| formula | case | functional | remark | result |
|---|---|---|---|---|
| amorphous InGaZnO4 of low density (5.53 g/cm³) | O atom (bonded to 1 In, 1 Ga and 2 Zn; 2.47 Å from the defect) at an O vacancy with one H 2.2 Å away (charge -1; as H on metal; the missing O was bonded to 2 In and 1 Ga; the metals nearest to the vacant site are In at 1.4 Å, In at 1.9 Å, Ga at 2.9 Å, Zn at 3.0 Å and Ga at 3.1 Å) | r²SCAN | such values missed their lab check; a learned potential made the glass; it may ionize in a larger cell; metals trap two of the electrons, and in HSE06 such forms are almost never as stable as charge +1; the sign means little, as η is near 1 | ¹⁷O QCC (C_Q) -4.38 MHz; asymmetry parameter η of the electric field gradient tensor 0.99 |
| non-crystalline In–Ga–Zn oxide with [In]:[Ga]:[Zn] = 2:1:3 | O atom (bonded to 2 In and 2 Zn; 3.35 Å from the defect) at an O vacancy holding one H (charge +1; as H on metal; the missing O was bonded to 3 In; nearest metals In at 2.1 Å, In at 2.2 Å, In at 2.6 Å, Ga at 2.7 Å and Ga at 3.2 Å) | LAK on r²SCAN geometries | such values missed their lab check; a learned potential made the glass | ¹⁷O QCC (C_Q) -1.53 MHz |
| In-Zn-O in the amorphous phase (In:Zn at. ratio 2:1) | O atom (bonded to 4 In; 2.76 Å from the defect) at an O vacancy with one H 2.7 Å away (charge -1; as H on metal; the missing O was bonded to 3 In and 1 Zn; the metals nearest to the vacant site are In at 1.5 Å, In at 2.1 Å, Zn at 2.2 Å, In at 2.4 Å and In at 3.7 Å) | LAK on r²SCAN geometries | such values missed their lab check; a learned potential made the glass; it may ionize in a larger cell; metals trap two of the electrons, and in HSE06 such forms are almost never as stable as charge +1 | ¹⁷O QCC (C_Q) 1.81 MHz |
| In-Zn-O in the amorphous phase (In:Zn at. ratio 1:2) | O atom (bonded to 2 In and 2 Zn at 2.04 to 2.15 Å), defect-free, quenched sample 3 | r²SCAN | such values missed their lab check; a learned potential made the glass | ¹⁷O QCC (C_Q) 1.56 MHz; asymmetry parameter η of the electric field gradient tensor 0.26 |
| non-crystalline In–Ga–Zn oxide with [In]:[Ga]:[Zn] = 1:3:2 | O atom (bonded to 1 In, 1 Ga and 1 Zn; 3.79 Å from the defect) at an O vacancy with one H 2.5 Å away (charge -1; as H on metal; the missing O was bonded to 2 In, 1 Ga and 1 Zn; the metals nearest to the vacant site are In at 1.8 Å, In at 1.9 Å, Ga at 2.3 Å, Zn at 2.5 Å and Zn at 3.7 Å) | LAK on r²SCAN geometries | such values missed their lab check; a learned potential made the glass; metals trap two of the electrons, and in HSE06 such forms are almost never as stable as charge +1 | ¹⁷O QCC (C_Q) 3.67 MHz |
| amorphous In2O3 | O atom (neighbours In at 2.07 Å (which has 5 O), In at 2.12 Å (6 O), In at 2.15 Å (6 O); 2.21 Å from the defect) at an O vacancy (charge +2; the missing O was bonded to 3 In; nearest metals In at 2.0 Å, In at 2.1 Å, In at 2.2 Å, In at 3.4 Å and In at 3.6 Å) | HSE06 on r²SCAN geometries | such values missed their lab check; a learned potential made the glass | ¹⁷O QCC (C_Q) 5.57 MHz; asymmetry parameter η of the electric field gradient tensor 0.46 |
| In-Zn-O in the amorphous phase (In:Zn at. ratio 5:1) | O atom (bonded to 2 In and 1 Zn at 1.92 to 2.21 Å), defect-free, quenched sample 6 | HSE06 on r²SCAN geometries | such values missed their lab check; a learned potential made the glass | ¹⁷O QCC (C_Q) 2.10 MHz |
| non-crystalline In–Ga–Zn oxide with [In]:[Ga]:[Zn] = 3:2:1 | O atom (bonded to 2 In and 1 Ga; to 1 In and 2 Ga without the defect; 2.79 Å from the defect) at interstitial H (charge +1; as a hydroxyl; nearest metals In at 2.6 Å, In at 2.7 Å, In at 2.7 Å, Ga at 2.8 Å and In at 3.0 Å) | HSE06 on r²SCAN geometries | such values missed their lab check; a learned potential made the glass | ¹⁷O QCC (C_Q) 5.11 MHz |
| In-Ga-O in the amorphous phase (In:Ga at. ratio 3:1) | O atom (bonded to 2 In and 2 Ga; 3.45 Å from the defect) at interstitial H (charge -1; as a hydroxyl; nearest metals In at 2.5 Å, Ga at 2.7 Å, In at 2.8 Å, In at 2.8 Å and In at 3.1 Å) | LAK on r²SCAN geometries | such values missed their lab check; a learned potential made the glass; metals trap two of the electrons, and in HSE06 such forms are almost never as stable as charge +1 | ¹⁷O QCC (C_Q) 1.50 MHz |
| Ga-Zn-O in the amorphous phase (Ga:Zn at. ratio 2:1) | O atom (bonded to 1 Ga and 3 Zn; 3.67 Å from the defect) at interstitial H (charge -1; as a hydroxyl; nearest metals Ga at 2.5 Å, Zn at 2.5 Å, Ga at 2.5 Å, Ga at 2.7 Å and Ga at 2.8 Å) | r²SCAN | such values missed their lab check; a learned potential made the glass; metals trap two of the electrons | ¹⁷O QCC (C_Q) 2.34 MHz; asymmetry parameter η of the electric field gradient tensor 0.89 |
| non-crystalline In–Ga–Zn oxide with [In]:[Ga]:[Zn] = 5:1:6 | O atom (bonded to 1 In and 2 Zn; 3.46 Å from the defect) at an O vacancy with one H 2.5 Å away (charge -1; as H on metal; the missing O was bonded to 3 In; the metals nearest to the vacant site are In at 1.9 Å, In at 2.2 Å, In at 2.4 Å, In at 2.5 Å and Ga at 3.6 Å) | LAK on r²SCAN geometries | such values missed their lab check; a learned potential made the glass; it may ionize in a larger cell; metals trap two of the electrons, and in HSE06 such forms are almost never as stable as charge +1; includes a lasting rearrangement of the glass; the sign means little, as η is near 1 | ¹⁷O QCC (C_Q) -3.09 MHz |
| In-Zn-O in the amorphous phase (In:Zn at. ratio 1:3) | O atom (bonded to 4 In at 2.11 to 2.51 Å), defect-free, quenched sample 6 | r²SCAN | such values missed their lab check; a learned potential made the glass | ¹⁷O QCC (C_Q) 1.97 MHz; asymmetry parameter η of the electric field gradient tensor 0.70 |
| In-Zn-O in the amorphous phase (In:Zn at. ratio 1:1) | O atom (bonded to 3 In and 1 Zn; 3.99 Å from the defect) at interstitial H (charge +1; as a hydroxyl; nearest metals Zn at 2.5 Å, In at 2.6 Å, In at 2.6 Å, In at 2.7 Å and In at 3.1 Å) | HSE06 on r²SCAN geometries | such values missed their lab check; a learned potential made the glass; includes a lasting rearrangement of the glass | ¹⁷O QCC (C_Q) 2.30 MHz |
| amorphous Ga-Zn oxide (Ga:Zn = 5:1) | O atom (bonded to 3 Ga; to 2 Ga without the defect; 3.70 Å from the defect) at interstitial H (charge -1; as H on metal; nearest metals Ga at 1.7 Å, Ga at 1.9 Å, Ga at 2.7 Å, Ga at 3.3 Å and Ga at 3.4 Å) | r²SCAN | such values missed their lab check; a learned potential made the glass; usually not the lowest form at this charge | ¹⁷O QCC (C_Q) 6.38 MHz; asymmetry parameter η of the electric field gradient tensor 0.27 |
| Ga-Zn-O in the amorphous phase (Ga:Zn at. ratio 1:1) | O atom (bonded to 1 Ga and 3 Zn; 3.03 Å from the defect) at an O vacancy holding two H (charge +2; as one H on metal and a hydroxyl; the missing O was bonded to 2 Ga and 1 Zn; nearest metals Ga at 1.9 Å, Ga at 1.9 Å, Ga at 3.5 Å, Zn at 3.8 Å and Ga at 3.8 Å) | LAK on r²SCAN geometries | such values missed their lab check; a learned potential made the glass; includes a lasting rearrangement of the glass | ¹⁷O QCC (C_Q) 2.35 MHz |
| non-crystalline In–Ga–Zn oxide with [In]:[Ga]:[Zn] = 2:3:1 | O atom (neighbours Ga at 1.88 Å (which has 4 O), Zn at 2.09 Å (4 O), In at 2.21 Å (5 O), Ga at 2.23 Å (5 O); 2.1 Å from the defect) at an O vacancy (charge +2; the missing O was bonded to 1 In and 2 Ga; nearest metals In at 2.0 Å, Ga at 2.3 Å, Ga at 2.5 Å, Ga at 3.5 Å and Ga at 3.7 Å) | HSE06 on r²SCAN geometries | such values missed their lab check; a learned potential made the glass; includes a lasting rearrangement of the glass | ¹⁷O QCC (C_Q) 2.34 MHz; asymmetry parameter η of the electric field gradient tensor 0.22 |
| In-Ga-O in the amorphous phase (In:Ga at. ratio 1:2) | O atom (bonded to 3 Ga at 1.89 to 1.96 Å), defect-free, quenched sample 8 | r²SCAN | such values missed their lab check; a learned potential made the glass | ¹⁷O QCC (C_Q) 4.16 MHz; asymmetry parameter η of the electric field gradient tensor 0.09 |
| non-crystalline In–Ga–Zn oxide with [In]:[Ga]:[Zn] = 10:1:1 | O atom (bonded to 3 In and 1 Ga at 1.82 to 2.46 Å), defect-free, quenched sample 6 | r²SCAN | such values missed their lab check; a learned potential made the glass; the sign means little, as η is near 1 | ¹⁷O QCC (C_Q) -2.87 MHz; asymmetry parameter η of the electric field gradient tensor 0.93 |
| amorphous Ga-Zn oxide (Ga:Zn = 1:2) | O atom (bonded to 4 Zn; 2.96 Å from the defect) at an O vacancy holding one H (charge -1; as H on metal; the missing O was bonded to 1 Ga and 3 Zn; nearest metals Ga at 1.7 Å, Zn at 1.9 Å, Zn at 2.1 Å, Zn at 2.3 Å and Ga at 3.5 Å) | HSE06 on r²SCAN geometries | such values missed their lab check; a learned potential made the glass; metals trap two of the electrons, and in HSE06 such forms are almost never as stable as charge +1 | ¹⁷O QCC (C_Q) -1.04 MHz |
| In-Ga-O in the amorphous phase (In:Ga at. ratio 1:5) | O atom (bonded to 1 In and 2 Ga; 3.85 Å from the defect) at an O vacancy holding one H (charge -1; as H on metal; the missing O was bonded to 4 Ga; nearest metals Ga at 1.4 Å, Ga at 1.8 Å, Ga at 2.3 Å, Ga at 2.5 Å and Ga at 3.3 Å) | LAK on r²SCAN geometries | such values missed their lab check; a learned potential made the glass; it may ionize in a larger cell; metals trap two of the electrons, and in HSE06 such forms are almost never as stable as charge +1 | ¹⁷O QCC (C_Q) 4.43 MHz |
| non-crystalline In–Ga–Zn oxide with [In]:[Ga]:[Zn] = 1:3:6 | O atom (bonded to 1 In, 1 Ga and 1 Zn; 2.82 Å from the defect) at an O vacancy holding two H (charge +2; as one H on metal and a hydroxyl; the missing O was bonded to 4 Zn; nearest metals Zn at 1.8 Å, Zn at 2.1 Å, Zn at 2.7 Å, Zn at 2.9 Å and Ga at 3.5 Å) | LAK on r²SCAN geometries | such values missed their lab check; a learned potential made the glass | ¹⁷O QCC (C_Q) 4.61 MHz |
| Ga-Zn-O in the amorphous phase (Ga:Zn at. ratio 1:5) | O atom (bonded to 1 Ga and 3 Zn; 2.70 Å from the defect) at interstitial H (charge -1; as a hydroxyl; nearest metals Zn at 2.4 Å, Zn at 2.5 Å, Zn at 2.5 Å, Zn at 2.6 Å and Ga at 2.8 Å) | LAK on r²SCAN geometries | such values missed their lab check; a learned potential made the glass; metals trap two of the electrons, and in HSE06 such forms are almost never as stable as charge +1; includes a lasting rearrangement of the glass | ¹⁷O QCC (C_Q) 3.09 MHz |
| non-crystalline In–Ga–Zn oxide with [In]:[Ga]:[Zn] = 1:4:1 | O atom (bonded to 2 Ga at 1.76 to 1.81 Å), defect-free, quenched sample 7 | HSE06 on r²SCAN geometries | such values missed their lab check; a learned potential made the glass | ¹⁷O QCC (C_Q) 4.75 MHz |
| non-crystalline In–Ga–Zn oxide with [In]:[Ga]:[Zn] = 2:1:1 | O atom (bonded to 3 In; to 4 In without the defect; 3.09 Å from the defect) at an O vacancy holding two H (charge 0; as two H on metals; the missing O was bonded to 1 In, 2 Ga and 1 Zn; nearest metals Ga at 1.7 Å, Zn at 1.8 Å, In at 2.2 Å, Ga at 3.1 Å and In at 3.7 Å) | HSE06 on r²SCAN geometries | such values missed their lab check; a learned potential made the glass | ¹⁷O QCC (C_Q) 3.86 MHz |
| amorphous In-Ga oxide (In:Ga = 1:1) | O atom (bonded to 3 In at 2.04 to 2.15 Å), defect-free, quenched sample 6 | HSE06 on r²SCAN geometries | such values missed their lab check; a learned potential made the glass | ¹⁷O QCC (C_Q) 3.38 MHz |
| amorphous Ga2O3 | O atom (bonded to 3 Ga; 2.39 Å from the defect) at an O vacancy (charge +2; the missing O was bonded to 3 Ga; nearest metals Ga at 1.9 Å, Ga at 2.2 Å, Ga at 2.9 Å, Ga at 3.0 Å and Ga at 3.2 Å) | HSE06 on r²SCAN geometries | such values missed their lab check; a learned potential made the glass; includes a lasting rearrangement of the glass | ¹⁷O QCC (C_Q) 6.90 MHz |